1. YScZn2 (P4/mmm): r²SCAN L* 76, color coordinate a* 1, CIELAB yellow-blue coordinate b* -1, C* 1
2. La5PdIn4 (P4/mmm): r²SCAN L* 81, color coordinate a* -3, CIELAB yellow-blue coordinate b* 4, C* 5